Computed values

transition-state theory on RPBE with PBEsol's prefactor run on single Ti atom adsorbed at an A-type, square-microfaceted step of Ru(0001) (remark: the same calculation in r2SCAN+rVV10 missed its lab check on barriers) finished: hop-over (roll-over) step-descent rate per path at 25 °C = 380 s⁻¹, hop-over (roll-over) step-descent rate per path at 100 °C = 36000 s⁻¹, hop-over (roll-over) step-descent rate per path at 250 °C = 6.7e+06 s⁻¹, hop-over (roll-over) step-descent rate per path at 400 °C = 1.2e+08 s⁻¹
transition-state theory on PBEsol run on single Rh adatom at a B-type step on Rh(111) with Mg in every other edge site (remark: the same calculation in r2SCAN+rVV10 missed its lab check on barriers; the adatom is metastable, as it's lower once it enters or rearranges the surface; the added element's arrangement is assumed) finished: hop-over (roll-over) step-descent rate per path at 25 °C = 1.6e-11 s⁻¹, hop-over (roll-over) step-descent rate per path at 100 °C = 7.6e-07 s⁻¹, hop-over (roll-over) step-descent rate per path at 250 °C = 0.16 s⁻¹, hop-over (roll-over) step-descent rate per path at 400 °C = 140 s⁻¹
transition-state theory on PBEsol with r2SCAN+rVV10's prefactor run on single silver adatom at the B-type step edge, with its triangular microfacet, on copper (111) (remark: the same calculation in r2SCAN+rVV10 missed its lab check on barriers) finished: hop-over (roll-over) step-descent rate per path at 25 °C = 37000 s⁻¹, hop-over (roll-over) step-descent rate per path at 100 °C = 1.2e+06 s⁻¹, hop-over (roll-over) step-descent rate per path at 250 °C = 6.5e+07 s⁻¹, hop-over (roll-over) step-descent rate per path at 400 °C = 5.9e+08 s⁻¹